{"compound": "splitting of surface-bound C2H5 into surface-bound CH3CH and one hydrogen adatom on the (001) face of beta-Mo2N terminated by molybdenum and nitrogen", "method": "RPBE//rev-vdW-DF2", "activation barrier relative to the adsorbed reactant [eV]": 0.80}
{"compound": "N2H4* → NH2NH* + H* on Ir(111) precovered with 7.8 NH/nm²", "system": "simulation cell of 1.03 nm² in the surface plane", "method": "r²SCAN+rVV10//rev-vdW-DF2", "remark": "the same calculation in rev-vdW-DF2 missed its lab check on clean surfaces' barriers; the layer rearranges into a higher form than its reference, and a lower one may exist", "activation barrier relative to the adsorbed reactant [eV]": 0.97, "reverse Ea relative to isolated adsorbed products [eV]": 1.11}
{"compound": "reaction Al(iPr-amd)Cl* → Al(iPr-amd)* + Cl* on Al/Ni-terminated NiAl(110)", "system": "iPr-amd: N,N'-diisopropylacetamidinate", "method": "r²SCAN+rVV10//rev-vdW-DF2", "remark": "the same calculation in rev-vdW-DF2 missed its lab check", "activation barrier relative to the adsorbed reactant [eV]": 0.40}
{"compound": "NH3_ad → NH2_ad + H_ad on PtSi (011) (Si-terminated, axes b < a < c)", "method": "optB88-vdW//rev-vdW-DF2", "remark": "the same calculation in rev-vdW-DF2 missed its lab check", "activation barrier relative to the adsorbed reactant [eV]": 0.87, "ETS − E(gas-phase reactant) [eV]": -0.28}